crystal, space group, system, functional, remark, result
interstitial H near the interface of amorphous HfO2 on amorphous InGaZn4O7, -, "5.8 Å into the amorphous HfO2 from interface 2, bonded to 1 O at charge +1, bonded to 2 Hf at charge -1", HISS, one site in one model; a metastable level in HSE06; the same calculation in HSE06 missed its lab check, transition level above valence band of amorphous InGaZn4O7 (0/-1) 2.66 eV
B4 ZnO, -, "complex of an O vacancy defect and a Zn vacancy defect (Vac(O)–Vac(Zn)), minimum-energy configuration at every charge state", HSEsol, not checked against measurements, "lowest principal value of the elastic dipole (positive if it expands the crystal) (charge +1, Fermi level at the valence band top) 8.7 eV; middle principal value of the elastic dipole (positive if it expands the crystal) (charge +1, Fermi level at the valence band top) 10.0 eV; highest principal value of the elastic dipole (positive if it expands the crystal) (charge +1, Fermi level at the valence band top) 11.6 eV"
gaseous In(CF3), -, name: (trifluoromethyl)indium, ωB97M-V without VV10//ωB97X-D3(BJ), not checked against measurements, mean static electronic polarizability 9.02 Å³
reaction N2* → 2 N* on Mo/N-terminated β-Mo2N(001), -, -, r²SCAN+rVV10//rev-vdW-DF2, "the same calculation in rev-vdW-DF2 missed its lab check; the barrier may be too low, as DFT didn't follow the whole path", activation barrier from the adsorbed reactant 1.47 eV; energy of the transition state relative to the gas-phase reactant -0.05 eV
alpha-Al2O3, R-3c, "C atom occupying an O lattice site (C(O)), charge 0, spin 1, about C2 symmetry, nucleus: O with 4 Al at 1.86 to 1.98 Å, 2.74 Å from the atom with the most spin, mean of 2 alike", r²SCAN on HSE06 geometries, -, quadrupole coupling eQVzz/h of ¹⁷O 2.14 MHz; net spin on the atom (in its Voronoi cell) 0.041 electrons
otherwise H-covered GaN(0001), -, "reaction AlCH3(g) + NH2* → NH(AlH(CH3))* (insertion in a surface bond) at a surface Ga atom, H on three top atoms in four, a neighbouring Ga bears H, 1.05 nm² cell", rev-vdW-DF2//r²SCAN+rVV10, not checked against measurements; a higher saddle may lie on the way; the surface rearranged as it relaxed, activation barrier (from the adsorbed state) 1.84 eV; transition-state energy (relative to the separated reactants) -1.62 eV; reverse barrier 1.44 eV
α-cristobalite SiO2(101) with 4.9 single silanols per nm², -, "C atom (in a molecule with no bond to the surface; bonded to 2 H, N and C) of intact adsorbed (3-aminopropyl)triethoxysilane, coverage 0.61 per nm²", PBEsol ΔSCF on r²SCAN+rVV10 geometries, "its lab check passed, but had no case like this", "core-level C 1s binding energy (from the vacuum level of the adsorbate-free surface, calibrated to one measured line) 291.49 eV"
bare Ru(0001), -, "tricarbonyl(trimethylenemethane)ruthenium adsorbed on a full inhibitor layer of hexanethiol (bound by HexSH → C6H13S* + ½ H2; 5.7 per nm²), less one molecule per cell,, 1.57 nm² cell", transition-state theory on optB88-vdW//r²SCAN+rVV10, not checked against measurements; with estimated vibrations, Arrhenius activation energy of molecular desorption (250 °C) 0.68 eV; log10 of the rate constant of molecular desorption in s⁻¹ (150 °C) 9.5; log10 of the rate constant of molecular desorption in s⁻¹ (250 °C) 11.0; log10 of the rate constant of molecular desorption in s⁻¹ (350 °C) 12.1
La-doped wurtzite AlN with La on 33.3% of cation sites, -, "(0001) film, equibiaxial strain -3%, one SQS realization, cell contents Al32La16N48", DFT-LDA, not checked against measurements, longitudinal sound speed along c at open circuit 7.04 km/s
otherwise H-saturated 4H-SiC(000-1), -, "reaction N2(g) → N2* (addition to dangling bonds; one N atom bonds to each site) at two neighbouring top atoms (bare C and bare C), 0.98 nm² supercell", transition-state theory on HSE06-D3(BJ)//r²SCAN+rVV10, r2SCAN+rVV10 missed its lab check on barriers; a spin crossing wasn't calculated; its electronic state is in doubt, "log10 of the rate of crossing the barrier in s⁻¹ (from the gas at 1 Torr, per free site, 1100 °C) 1.1; log10 of the rate of crossing the barrier in s⁻¹ (from the gas at 1 Torr, per free site, 1350 °C) 1.5; log10 of the rate of crossing the barrier in s⁻¹ (from the gas at 1 Torr, per free site, 1600 °C) 1.9"
gas-phase reaction CH3CH2SH + cyclo[OSiH2OSiH2] → CH3CH2SSiH2OSiH2OH, -, second reactant: a molecular model of a siloxane ring of two Si; surface modeled: silica, ωB97M-V//ωB97X-D3(BJ), not checked against measurements, "activation enthalpy at 298 K (from separated reactants, singlet path) 81.8 kJ/mol"
"Si-doped GaAs (F-43m, 8.1×10²⁰ cm⁻³, 3.7% of As sites substituted)", -, "neutral dopants in a periodic supercell, undoped r2SCAN lattice parameters, without SOC", TASK on r²SCAN geometries, not checked against measurements, "dopant scattering potential for holes (rms matrix element times cell volume, between states 0.64 Å⁻¹ apart and 0.34 eV from the band edge) 47 eV Å³"
zinc blende AlN doped with 45.8% Sc on the cation sites, -, "unstressed, disorder represented by a single Al26Sc22N48 quasirandom cell", r²SCAN+rVV10, -, lattice constant a 4.592 Å
InGaZnO4 (amorphous), -, "Zn atom (bonded to 4 O; 3.99 Å from the defect) at an O vacancy (charge +2; the missing O was bonded to 1 Ga and 2 Zn; nearest metals Zn at 2.0 Å, Zn at 2.0 Å, Ga at 2.6 Å, Ga at 2.9 Å and In at 3.7 Å)", r2SCAN meta-GGA, such values missed their lab check; a learned potential made the glass; includes a lasting rearrangement of the glass, quadrupole coupling C_Q of ⁶⁷Zn -16.5 MHz; field-gradient asymmetry η 0.89
an interstitial O2 molecule in amorphous In-Ga-Zn oxide (In:Ga:Zn = 5:1:3), -, "at a site beside a void where it rests at charge 0 as a triplet O2 molecule, with O bonded to Zn at 2.40 Å, In at 2.62 Å, and O bonded to no metal", HSE06 (relaxed in HSE06), "a learned potential made the glass; not checked against measurements, and a related check on crystals missed; one site in one model", effective correlation energy U 0.11 eV
"β-Si3N4(0001) surface bearing 6.0 NH2 and 6.0 NH per nm², with adsorbed HBr", -, "molecular adsorption, coverage 0.67 nm⁻²", RPA+rSE@PBEsol//r²SCAN+rVV10, "not checked against measurements; at best metastable, as a reacted form is lower in r2SCAN+rVV10", adsorption energy (negative if bound) -0.18 eV
the gas-phase dissociation OsI → Os + I, -, -, r²SCAN-D4//ωB97X-D3(BJ), not checked against measurements; an electronic state is unsure, bond dissociation energy at 0 K 2.79 eV
Y-doped wurtzite GaN with Y on 33.3% of cation sites, -, "unstressed, disorder represented by a single Ga32Y16N48 quasirandom cell", HSE06 hybrid DFT, not checked against measurements, lattice constant a 3.404 Å; lattice constant c 5.303 Å
H + Zn system (two neutral atoms in free space), -, "lowest state found, φ defined by V(r) = (Z_1Z_2e²/4πε_0r)φ(r)", scalar-relativistic r²SCAN, not checked against measurements, screening function (0.25 Å apart) 0.236; screening function (0.3 Å apart) 0.182; screening function (0.35 Å apart) 0.142; screening function (0.4 Å apart) 0.112; screening function (0.45 Å apart) 0.0901; screening function (0.5 Å apart) 0.0735
gas-phase reaction ZrCl3 → ZrCl2 + Cl, -, -, rev-vdW-DF2//PBE0-D3(BJ), not checked against measurements; a ground state's spin is unsure, reaction enthalpy at 298 K 517.7 kJ/mol
the aqueous reaction SiHF2(GeH3) + H2O → SiHF2(OH) + GeH4, -, "undissociated molecules at 1 mol/L in pure water, no explicit solvent", ωB97M-V/C-PCM//B3LYP-D4, checked against only a few measurements, Gibbs energy of reaction at 25 °C -123.8 kJ/mol
RuAl, Pm-3m, Ga on Al's site, r²SCAN + defect scattering theory, not checked against measurements, residual resistivity in the dilute limit 0.391 μΩ cm per at.%
amorphous 1:1:2 indium-gallium-zinc oxide, -, "O atom (bonded to 1 In, 1 Ga and 2 Zn; 3.95 Å from the defect) at interstitial H (charge -1; as a hydroxyl; nearest metals In at 2.5 Å, In at 2.6 Å, Zn at 2.6 Å, Zn at 2.8 Å and In at 2.9 Å)", r2SCAN meta-GGA, "not checked against measurements; a learned potential made the glass; metals trap two of the electrons, and in HSE06 such forms are almost never as stable as charge +1; without the cell's charged background, about 0.2 eV higher per unit of positive charge; with the core hole its sign may differ", initial-state O 1s binding-energy shift (relative to its element's mean in the defect-free film) -0.59 eV; initial-state O 1s binding-energy shift (relative to the same atom without the defect) -0.06 eV
CH2N* → CH2* + N* on Co(0001), -, -, harmonic transition-state theory on optB88-vdW//rev-vdW-DF2, the same calculation in rev-vdW-DF2 missed its lab check on barriers, "log10 of the forward rate constant in s⁻¹ (200 °C) -1.0; log10 of the forward rate constant in s⁻¹ (300 °C) 1.4; log10 of the forward rate constant in s⁻¹ (400 °C) 3.2; log10 of the backward rate constant in s⁻¹ (300 °C, per site at unit coverages) 2.2"